| compound | symmetry | system | method | remark | result | experiment |
|---|---|---|---|---|---|---|
| PdRh2S4 | I4_1/amd | neutral antisite Rh on the S sublattice (Rh_S), 28-atom host supercell | HSE12s | doubtful: the average over energy may be far from the value at the Fermi level itself, and can even change the other way | N(E) within ~0.4 eV of EF 0.460 states/eV per atom | - |
| chalcopyrite AgInSe2 | - | Ir at the Ag position (Ir_Ag), 1/8 substitution | DFT (r2SCAN) | - | lattice parameter a 6.120 Å; cell length c 11.89 Å; average bond length at the dopant site (4 nearest neighbors) 2.430 Å; relative change in mean atomic volume -0.867 % | - |
| ordered Mg0.5Cd0.5S(0 1 0) | Pna2_1 | 8.1-Å-thick slab | DFT (PBEsol) | - | computed band-gap energy 2.6 eV | - |
| Fe3Pd13 | Amm2 | Pt at the Pd position (Pt_Pd) (site 3 of 7), 1/26 substitution | DFT (r2SCAN) | - | energy of substitution -0.1 eV | - |
| Sc2ZrZn | P4/mmm | neutral Zn monovacancy (V_Zn), 32-site supercell, all Δμ = 0 relative to the elemental phases | DFT (PBEsol) | - | defect formation energy 1.6 eV | - |
| Ba4Si3GeN8 | P-4 | - | PBEsol+D3(BJ) | - | electron band mass 0.97 m_0 | - |
| NiTi | Pnma | - | HSEsol | - | computed band-gap energy 0.0 eV | NiTi (austenite, Pm-3m): band gap = 0 eV (metallic, no gap) |
| Hf4InGaN2 | P-6m2 | (11-20) surface, 4.8 Å film | hybrid DFT (HSE06) | - | N(E) within ~0.2 eV of EF 0.489 states/eV per atom | - |
| CsKPtTe2 | Imm2 | - | DFT (PBEsol) | - | average volume per atom 35 Å3/atom | - |
| MgMoN2 | P6_3/mmc | Cu at the Mo position (Cu_Mo), 1/8 substitution | DFT (r2SCAN) | doubtful: the moment doesn't fit the electron count, so bands are partly filled on this k-mesh | computed HOMO-LUMO gap 0.000 eV | - |
| BaBiBO4 | C2/m | (001) surface, 12.8 Å film | HSE03 | - | valence band maximum below the vacuum level 5.8 eV | - |
| Li4UO5(1 1 0) | I4/m | 9.5-Å-thick slab | r2SCAN+SOC | - | valence band maximum below the vacuum level 5.4 eV | - |
| Cu3Sn | P6_3/mmc | W at the Sn position (W_Sn), x_W = 16.7% | rMS-RPBEl | - | N(E) within ~0.4 eV of EF 0.359 states/eV per atom | - |
| MnAl3 | P42/mnm | (100) surface, 15.5 Å film | r2SCAN+rVV10 | - | N(E) within ~0.2 eV of EF 0.256 states/eV per atom; DOS spin polarization near EF 30.63 %; maximum local spin moment 4.044 μ_B | - |
| Pd5NiGeSi2 | Amm2 | - | DFT (PBEsol) | - | Debye temperature ΘD from the average sound velocity 318.8 K | - |
| Cd2ZnSeTe2(0 1 0) | Cmc2_1 | 11.4-Å-thick slab | sX-LDA | - | computed band-gap energy 1.8 eV | - |
| CsRbZn2P2(11-20) | P-3m1 | 6.1-Å-thick slab | hybrid DFT (HSE06) | - | avg. NN distance rNN 2.651 Å; geometric slab thickness excluding atomic radii 5.326 Å; separation of the closest pair of atoms 2.209 Å | - |
| CsNaHgTe2 | I-4m2 | (100) surface, 7.1 Å film | DFT (PBEsol) | - | computed band-gap energy 0.4 eV | - |
| Rb4NiO4 | C2/m | - | DFT (r2SCAN) | - | N(E) within ~0.4 eV of EF 0.431 states/eV per atom; DOS spin polarization near EF -75.37 %; maximum local spin moment 0.964 μ_B | - |
| CdHg3ZnSe5(1 0 0) | Imm2 | 8.5-Å-thick slab | DFT (r2SCAN) | - | electron affinity (EA) 4.6 eV | - |
| W3TaMo2Al2 | Pmm2 | - | MS1 | - | average volume per atom 15 Å3/atom | - |
| Ba2NiSbO6 | Fm-3m | Sn at the Sb position (Sn_Sb), 1/4 substitution | BLYP | doubtful: it includes the strain energy of another functional's geometry | energy of substitution 0.0 eV | - |
| La3Cu4P4 | Immm | neutral O in an interstitial position (O_i), 33-atom host supercell | DFT (PBEsol) | - | N(E) within ~0.4 eV of EF 0.336 states/eV per atom | - |
| K2Po(1 1 1) | Fm-3m | 19.1-Å-thick slab | WC | doubtful: it includes the strain energy of another functional's geometry | surface energy 0.1 J m-2 | - |
| K3LaBr6(11-20) | R-3 | 12.4-Å-thick slab | SOGGA | - | electron affinity (EA) 2.9 eV | - |
| ordered Hf0.6Ti0.4Se2 | P-3m1 | neutral Hf monovacancy (V_Hf) (site 1 of 2), 45-site supercell, all Δμ = 0 relative to the elemental phases | rVV10 | - | defect formation energy 6.5 eV | - |
| Ga2S3 | Cm | (010) surface, 7.3 Å film | DFT (PBEsol) | - | surface energy 0.3 J m-2 | - |
| Sr2AuAl | R3m | - | hybrid DFT (HSE06) | doubtful: it includes the strain energy of another functional's geometry | heat of formation -0.5 eV atom⁻¹ | - |
| SrMg2Bi2 | C2/m | (100) surface, 9.8 Å film | DFT (PBEsol) | doubtful | electron work function 3.9 eV | - |
| Cd8Hg2Te3SSe6 | Pm | - | DFT (PBEsol) | - | average volume per atom 30 Å3/atom | - |
| ordered NbAs0.25P0.75 | Cm | Sb at the As position (Sb_As) (site 1 of 2), 1/4 substitution | DFT (r2SCAN) | - | energy of substitution 1.8 eV | - |
| Mg4Sc5Au | P4/mmm | Mn substituting for Mg (8-fold site), 1 in 16 | PET-OMat-S (machine-learned potential) | - | energy of substitution 0.1 eV | - |